{"compound": "amorphous InGaZnO_x (In/Ga/Zn molar ratio 2/1/1)", "system": "O atom (neighbours Zn at 1.99 Å (which has 4 O), Zn at 2.02 Å (5 O), Zn at 2.06 Å (4 O), In at 2.22 Å (6 O)), defect-free quenched configuration #6", "method": "HSE06 ΔSCF on r²SCAN geometries", "remark": "not checked against measurements; a learned potential made the glass", "ΔBE(O 1s) relative to the O mean in the defect-free film [eV]": -0.05}
{"compound": "bare Al(111)", "system": "O atom (bonded to H and C, and to Al of the surface) of intact adsorbed MeOH, coverage 0.91 per nm²", "method": "r²SCAN ΔSCF on r²SCAN+rVV10 geometries", "remark": "not checked against measurements", "core-level O 1s binding-energy shift (relative to O bonded to H and C in gaseous MeOH, after adding the adsorbate-free surface's work function) [eV]": -0.86, "initial-state part of the O 1s shift (relative to O bonded to H and C in gaseous MeOH, after adding the adsorbate-free surface's work function) [eV]": 2.65, "final-state (screening) part of the O 1s shift (relative to O bonded to H and C in gaseous MeOH, after adding the adsorbate-free surface's work function) [eV]": -3.51}
{"compound": "amorphous InGaZnO_x (In/Ga/Zn molar ratio 3/1/2)", "system": "O atom (neighbours Zn at 2.01 Å (which has 5 O), In at 2.06 Å (4 O), In at 2.10 Å (6 O); 2.47 Å from the defect) at an O vacancy holding one H (charge +1; as H on metal; the missing O was bonded to 3 In and 1 Zn; nearest metals Zn at 1.8 Å, In at 2.1 Å, In at 2.5 Å, In at 2.6 Å and Zn at 3.6 Å)", "method": "LAK ΔSCF on r²SCAN geometries", "remark": "not checked against measurements; a learned potential made the glass; without the cell's charged background, about 0.2 eV higher per unit of positive charge", "ΔBE(O 1s) relative to the O mean in the defect-free film [eV]": -0.49}
{"compound": "Si(001) with an overlayer of SiO2 (model 2)", "system": "O atom (bonded to 2 Si at 1.61 to 1.62 Å with an angle of 159°; 3.5 Å from the defect's centre; 0.2 Å into the Si from the interface) at a Si dangling bond (backed by three O) (charge 0; spin moment 1 μB; 2.6 Å into the amorphous SiO2 from the interface) in a stack", "method": "HSE06 ΔSCF", "remark": "atoms' shifts narrowly missed their lab check; one small model of the interface; the mean of any spin-split line; includes this model's interface dipole", "oxygen 1s binding energy minus its average over the interior of the amorphous SiO2 lacking the defect [eV]": -1.15}
{"compound": "bixbyite In2O3", "system": "Bi-for-In substitution, charge 0, on the In site with 6 O at 2.13 to 2.23 Å, atom: O with 3 In at 2.13 to 2.23 Å and 1 Bi at 2.33 Å, 2.3 Å from the defect", "method": "PBEsol ΔSCF on r²SCAN geometries", "remark": "such values missed their lab check", "O 1s binding energy shift with respect to the pristine bulk [eV]": -0.04}
{"compound": "p(2×2)-O/Ir(111) (0.25 ML, fcc hollow)", "system": "O atom (bonded to C and Al, and to Ir of the surface) of intact adsorbed AlMe2(OiPr), surface coverage 0.98 nm⁻²", "method": "r²SCAN ΔSCF on r²SCAN+rVV10 geometries", "remark": "not checked against measurements; at best metastable, as a reacted form is lower", "core-level O 1s binding-energy shift (relative to O bonded to C and Al in gaseous AlMe2(OiPr), after adding the adsorbate-free surface's work function) [eV]": -0.53, "initial-state part of the O 1s shift (relative to O bonded to C and Al in gaseous AlMe2(OiPr), after adding the adsorbate-free surface's work function) [eV]": 2.26, "final-state (screening) part of the O 1s shift (relative to O bonded to C and Al in gaseous AlMe2(OiPr), after adding the adsorbate-free surface's work function) [eV]": -2.79}
{"compound": "monoclinic ZrO2", "space_group": "P21/c", "system": "C on O's site next to Ge on Zr's site, charge +2, on the O site with 3 Zr at 2.05 to 2.16 Å, atom: O with 1 C at 1.28 Å and 2 Zr at 2.21 to 2.46 Å, 1.3 Å from the defect", "method": "HSE06 ΔSCF on r²SCAN geometries", "remark": "such values missed their lab check", "O 1s BE shift referenced to the same crystallographic site in the pristine host [eV]": 3.13, "O 1s core-level binding energy shift relative to the average over O sites in the perfect crystal [eV]": 2.88}
{"compound": "a-HfO2 on a-InGaZn4O7", "system": "O atom (bonded to 3 Zn at 1.96 to 2.09 Å and 1 Hf at 2.21 Å; 1.5 Å into the amorphous InGaZn4O7 from the interface) in a stack", "method": "PBEsol ΔSCF on HSE06 geometries", "remark": "atoms' shifts narrowly missed their lab check; one small model of the interface", "ΔBE(O 1s) vs. the amorphous InGaZn4O7 interior mean [eV]": -0.54, "initial-state O 1s CLS (vs. a-InGaZn4O7 interior average) [eV]": -0.66, "final-state (relaxation) component of the O 1s chemical shift referenced to the mean peak position inside the amorphous InGaZn4O7 [eV]": 0.12}
{"compound": "amorphous Ga-Zn-O with Ga:Zn = 1:1", "system": "O atom (neighbours Ga at 1.89 Å (which has 5 O), Ga at 1.89 Å (4 O), Ga at 2.00 Å (4 O); 3.71 Å from the defect) at an O vacancy holding two H (charge 0; as two H on metals; the missing O was bonded to 2 Ga and 1 Zn; nearest metals Ga at 1.8 Å, Zn at 1.9 Å, Ga at 2.2 Å, Zn at 3.2 Å and Ga at 3.2 Å)", "method": "HSE06 ΔSCF on r²SCAN geometries", "remark": "not checked against measurements; a learned potential made the glass", "ΔBE(O 1s) relative to the O mean in the defect-free film [eV]": 0.21}
{"compound": "HfO2/SiO2 on Si(110)", "system": "O atom (bonded to 3 Si at 1.77 to 1.96 Å; 2.0 Å from the defect's centre; 1.0 Å into the amorphous SiO2 from the Si/SiO2 interface at the channel's upper face) at a Si dangling bond (backed by three Si, a centre of the Pb family) (charge +1; 0.5 Å into the Si from the Si/SiO2 interface at the channel's upper face) in a stack", "method": "PBEsol ΔSCF on HSE06 geometries", "remark": "atoms' shifts narrowly missed their lab check; one small model of the interface", "O 1s CLS vs. the same atom with the defect absent [eV]": 1.34, "initial-state term of ΔEB(O 1s) relative to the same atom in the defect-free model [eV]": 2.26, "screening part of the defect-induced O 1s core-level shift (same atom, with vs. without the defect) [eV]": -0.92}
{"compound": "amorphous InGaZnO4", "system": "O atom (neighbours Zn at 1.94 Å (which has 4 O), In at 2.14 Å (5 O), In at 2.14 Å (5 O), In at 2.34 Å (7 O)), defect-free quenched configuration #7", "method": "LAK ΔSCF on r²SCAN geometries", "remark": "not checked against measurements; a learned potential made the glass", "ΔBE(O 1s) relative to the O mean in the defect-free film [eV]": -0.26}
{"compound": "amorphous In-Ga-Zn oxide (In:Ga:Zn = 1:4:1)", "system": "O atom (of a hydroxyl; neighbours Ga at 2.01 Å (which has 5 O), Ga at 2.12 Å (6 O), In at 2.26 Å (5 O); H at 0.989 Å; 0.99 Å from the defect) at interstitial H (charge +1; as a hydroxyl; nearest metals Ga at 2.4 Å, Ga at 2.5 Å, Ga at 2.6 Å, Ga at 2.6 Å and In at 2.7 Å)", "method": "HSE06 ΔSCF on r²SCAN geometries", "remark": "a learned potential made the glass; without the cell's charged background, about 0.2 eV higher per unit of positive charge", "ΔBE(O 1s) relative to the O mean in the defect-free film [eV]": 1.53}
{"compound": "hydroxyl-terminated wurtzite ZnO(0001) with bridging OH at a surface density of 5.6 nm⁻²", "system": "O atom (in ClMoO2; bonded to Mo, and to Zn of the surface) of the adsorbed product of the step O-H* + MoO2Cl2 → O-MoO2Cl* + HCl, surface coverage 0.92 nm⁻²", "method": "PBEsol ΔSCF on r²SCAN+rVV10 geometries", "remark": "not checked against measurements; the slab has an unscreened polarization field; the product may have lower forms; less sure, as electrons probably drifted into a level that the hole pulls down", "chemical shift ΔEb of the oxygen 1s binding energy relative to oxygen bonded to molybdenum in MoO2Cl2 vapour [eV]": -4.75}
{"compound": "amorphous Al2O3 between W(110) electrodes", "system": "O atom (bonded to 1 Al at 1.77 Å and 1 W at 1.89 Å with an angle of 150°; 2.3 Å into the amorphous Al2O3 from the electrode's outer plane) in a stack", "method": "LAK ΔSCF on r²SCAN geometries", "remark": "atoms' shifts narrowly missed their lab check; one small model of the interface; the stack has a lower, rebuilt form; the shift's zero is unsure by a few tenths of an eV", "ΔBE(O 1s) vs. the mean in amorphous Al2O3 at 3–5.5 Å from the metal [eV]": -1.35}
{"compound": "amorphous Al2O3 film on SnO(001)", "system": "O atom (bonded to 4 Al at 1.81 to 2.03 Å; 3.6 Å into the amorphous Al2O3 from the interface) in a stack", "method": "HSE06 ΔSCF on HSE06+D3(BJ) geometries", "remark": "atoms' shifts narrowly missed their lab check; one small model of the interface; includes this model's interface dipole", "ΔBE(O 1s) vs. the SnO interior mean [eV]": 2.33}
{"compound": "clean anatase TiO2(101) surface", "system": "O atom (in MoO2; bonded to Mo) of the adsorbed product of the step MoO2Cl* → MoO2* + Cl* (earlier: MoO2Cl2 dissociates at its bond to Cl), surface coverage 0.86 nm⁻²", "method": "HSE06 ΔSCF on r²SCAN+rVV10 geometries", "remark": "not checked against measurements; the product may have lower forms", "chemical shift ΔEb of the oxygen 1s binding energy relative to oxygen bonded to molybdenum in MoO2Cl2 vapour [eV]": -2.27}
{"compound": "bare W(110)", "system": "O atom (in C6H5CoO; bonded to C, and to W of the surface) of the adsorbed product of the step CoCp(CO)2 → Co(C5H5)(CO)* + CO*, coverage 0.88 per nm²", "method": "RPBE ΔSCF on r²SCAN+rVV10 geometries", "remark": "not checked against measurements; the product may have lower forms", "core-level O 1s binding-energy shift (relative to O bonded to C in gaseous CoCp(CO)2, after adding the adsorbate-free surface's work function) [eV]": -3.47}
{"compound": "bare CoSi2(111), ending in a Si-Co-Si trilayer", "system": "O atom (bonded to C, and to Si of the surface) of intact adsorbed CF3COOH, coverage 0.91 per nm²", "method": "r²SCAN ΔSCF on r²SCAN+rVV10 geometries", "remark": "not checked against measurements; at best metastable, as a reacted form is lower", "O 1s binding energy shift relative to O bonded to C in gas-phase CF3COOH (work function of the adsorbate-free surface added) [eV]": -2.29, "initial-state O 1s chemical shift referenced to C-bonded O in the free CF3COOH molecule, after adding the surface's pre-adsorption work function [eV]": 0.92, "core-hole screening part of the O 1s CLS relative to O bonded to C in an isolated CF3COOH molecule, with the pre-adsorption surface work function added to the binding energy [eV]": -3.21}
{"compound": "OH-terminated α-cristobalite SiO2(101) bearing 4.9 single Si–OH groups per square nanometer", "system": "O atom (in C8H21HfN2O; bonded to H and Hf; accepting an H bond from O) of the adsorbed product of the step O-Hf(NEt2)3* + H2O → O-Hf(NEt2)2(OH)* + HNEt2 (earlier: Hf(NEt2)4 binds at O-H and loses NEt2 as HNEt2), surface coverage 0.61 nm⁻²", "method": "r²SCAN ΔSCF on r²SCAN+rVV10 geometries", "remark": "not checked against measurements; the product may have lower forms", "shift in O 1s core ionisation energy relative to oxygen attached to 2 H in H2O gas [eV]": -2.85, "O 1s CLS in the initial-state approximation, relative to O bonded to 2 H in an isolated H2O molecule [eV]": -0.15, "final-state contribution to the O 1s core-level shift relative to O bonded to 2 H in gas-phase H2O [eV]": -2.70}
{"compound": "bare monoclinic-phase HfO2 (001) substrate", "system": "O atom (in CH3O; bonded to C, and to Hf of the surface; accepting an H bond from O) of reacted MeOH (split into CH3O (on Hf) and H (on O)), surface coverage 0.95 nm⁻²", "method": "r²SCAN ΔSCF on r²SCAN+rVV10 geometries", "remark": "not checked against measurements; the surface is metastable, as it has a lower form; other products may be lower", "O 1s core-level shift relative to O bonded to H and C in gas-phase methanol [eV]": -2.13, "initial-state part of the O 1s shift (relative to O bonded to H and C in gaseous MeOH) [eV]": 0.67, "final-state (screening) part of the O 1s shift (relative to O bonded to H and C in gaseous MeOH) [eV]": -2.80}
{"compound": "amorphous In-Zn-O with In:Zn = 1:1", "system": "O atom (neighbours Zn at 2.04 Å (which has 5 O), In at 2.06 Å (5 O), Zn at 2.15 Å (5 O), In at 2.21 Å (5 O); 2.55 Å from the defect) at interstitial H (charge -1; as H on metal; nearest metals In at 1.8 Å, Zn at 1.9 Å, In at 2.5 Å, In at 2.8 Å and Zn at 2.8 Å)", "method": "r²SCAN ΔSCF", "remark": "not checked against measurements; a learned potential made the glass; usually not the lowest form at this charge; without the cell's charged background, about 0.2 eV higher per unit of positive charge", "ΔBE(O 1s) relative to the O mean in the defect-free film [eV]": -1.09}
{"compound": "a-HfO2 on a-SiO2", "system": "O atom (bonded to 2 Si at 1.63 to 1.64 Å with an angle of 132°; 6.9 Å from the defect's centre; 6.0 Å into the amorphous SiO2 from the interface) at interstitial H (charge -1; 3.0 Å into the amorphous SiO2 from the interface) in a stack", "method": "r²SCAN ΔSCF on HSE06 geometries", "remark": "atoms' shifts narrowly missed their lab check; one small model of the interface; includes a wider rearrangement of the stack", "O 1s CLS vs. the same atom with the defect absent [eV]": -0.03}
{"compound": "amorphous Ga2O3", "system": "O atom (neighbours Ga at 1.84 Å (which has 4 O), Ga at 1.87 Å (4 O), Ga at 2.08 Å (5 O); 3.33 Å from the defect) at an O vacancy (charge +2; the missing O was bonded to 3 Ga; nearest metals Ga at 2.2 Å, Ga at 2.3 Å, Ga at 2.7 Å, Ga at 3.3 Å and Ga at 3.8 Å)", "method": "LAK ΔSCF on r²SCAN geometries", "remark": "not checked against measurements; a learned potential made the glass; without the cell's charged background, about 0.2 eV higher per unit of positive charge", "ΔBE(O 1s) relative to the O mean in the defect-free film [eV]": 0.24}
{"compound": "rutile SnO2", "system": "Cd-for-Sn substitution, charge -2, atom: O with 2 Sn at 1.97 to 1.99 Å and 1 Cd at 2.24 Å, 2.2 Å from the defect", "method": "r²SCAN ΔSCF", "remark": "such values missed their lab check", "O 1s binding energy shift with respect to the pristine bulk [eV]": -1.57, "initial-state term of ΔEB(O 1s) (defective minus perfect crystal) [eV]": -1.62, "final-state relaxation contribution to the O 1s BE shift from the perfect-lattice value [eV]": 0.05}
{"compound": "amorphous Ga-Zn-O with Ga:Zn = 5:1", "system": "O atom (neighbours Ga at 1.82 Å (which has 4 O), Ga at 1.83 Å (4 O), Zn at 2.11 Å (5 O); 2.65 Å from the defect) at an O vacancy (charge +2; the missing O was bonded to 3 Ga; nearest metals Ga at 2.3 Å, Ga at 2.3 Å, Ga at 2.6 Å, Ga at 2.8 Å and Ga at 3.5 Å)", "method": "r²SCAN ΔSCF", "remark": "not checked against measurements; a learned potential made the glass; without the cell's charged background, about 0.2 eV higher per unit of positive charge", "ΔBE(O 1s) relative to the O mean in the defect-free film [eV]": -0.23}
{"compound": "amorphous In-Ga-O with In:Ga = 1:5", "system": "O atom (neighbours Ga at 1.85 Å (which has 5 O), In at 2.04 Å (6 O), In at 2.24 Å (6 O)), defect-free quenched configuration #2", "method": "HSE06 ΔSCF on r²SCAN geometries", "remark": "not checked against measurements; a learned potential made the glass", "ΔBE(O 1s) relative to the O mean in the defect-free film [eV]": -0.88}
{"compound": "orthorhombic Hf0.5Zr0.5O2 sandwiched between W(001) electrodes", "system": "O atom (bonded to 2 Hf at 2.03 to 2.29 Å and 1 Zr at 2.07 Å; 4.4 Å into the orthorhombic Hf0.5Zr0.5O2 from the electrode's outer plane that the polarization points away from) in a stack", "method": "LAK ΔSCF on r²SCAN geometries", "remark": "atoms' shifts narrowly missed their lab check; one small model of the interface; the shift's zero is unsure by a few tenths of an eV", "shift in oxygen 1s binding energy from the average for orthorhombic-phase Hf0.5Zr0.5O2 lying 3 to 5.5 Å from the metal electrode [eV]": -0.29}
{"compound": "amorphous In-Zn-O with In:Zn = 5:1", "system": "O atom (of those within 4 Å) whose 1s level changes most at an O vacancy (charge +2)", "method": "LAK ΔSCF on r²SCAN geometries", "remark": "not checked against measurements; a learned potential made the glass; without the cell's charged background, about 0.2 eV higher per unit of positive charge; some sites aren't minima in HSE06; some sites include a lasting rearrangement of the glass", "O 1s BE shift vs. the defect-free film's O mean (average of 8 sites) [eV]": 0.41, "XPS binding-energy shift of O 1s from the oxygen average in the defect-free film (lowest value among 8 sites) [eV]": -0.17, "highest O 1s core-level shift among 8 sites, relative to the mean O 1s binding energy of the defect-free film [eV]": 0.82}
{"compound": "Al2O3 film on the Al0.25Ga0.75N(0001) substrate", "system": "O atom (bonded to 2 Al at 1.69 to 1.73 Å with an angle of 120°; 4.9 Å into the amorphous Al2O3 from the interface at the Ga face (0001) of Al0.25Ga0.75N) in a stack", "method": "PBEsol ΔSCF on HSE06 geometries", "remark": "atoms' shifts narrowly missed their lab check; one small model of the interface; the glass has partly ordered", "ΔBE(O 1s) vs. the amorphous Al2O3 interior mean [eV]": -1.30, "initial-state O 1s CLS (vs. a-Al2O3 interior average) [eV]": -1.24, "final-state (relaxation) component of the O 1s chemical shift referenced to the mean peak position inside the amorphous Al2O3 [eV]": -0.06}
{"compound": "adsorbate-free Cu (111) facet", "system": "O atom (bonded to H and C, and to Cu of the surface) of intact adsorbed BuOH, surface coverage 1.14 nm⁻²", "method": "PBEsol ΔSCF on r²SCAN+rVV10 geometries", "remark": "not checked against measurements", "core-level O 1s binding-energy shift (relative to O bonded to H and C in gaseous BuOH, after adding the adsorbate-free surface's work function) [eV]": -0.96}
{"compound": "amorphous HfO2 sandwiched between TaN(001) electrodes", "system": "O atom (bonded to 5 Hf at 2.24 to 2.70 Å; 4.3 Å into the amorphous HfO2 from the electrode's outer plane) in a stack", "method": "r²SCAN ΔSCF", "remark": "atoms' shifts narrowly missed their lab check; one small model of the interface; the shift's zero is unsure by a few tenths of an eV", "ΔBE(O 1s) vs. the mean in amorphous HfO2 at 3–5.5 Å from the metal [eV]": -0.04}
{"compound": "model 2 of the amorphous SiO2/amorphous InGaZnO4 heterostructure", "system": "O atom (bonded to 1 H at 0.97 Å, 2 Ga at 1.87 to 2.27 Å and 1 Zn at 2.17 Å; bonded to the added H; 5.0 Å into the amorphous InGaZnO4 from the interface) at interstitial H (charge +1; 5.0 Å into the amorphous InGaZnO4 from the interface) in a stack", "method": "PBEsol ΔSCF on HSE06 geometries", "remark": "atoms' shifts narrowly missed their lab check; one small model of the interface; includes a wider rearrangement of the stack", "O 1s CLS vs. the same atom with the defect absent [eV]": 1.52, "initial-state term of ΔEB(O 1s) relative to the same atom in the defect-free model [eV]": 1.02, "screening part of the defect-induced O 1s core-level shift (same atom, with vs. without the defect) [eV]": 0.50}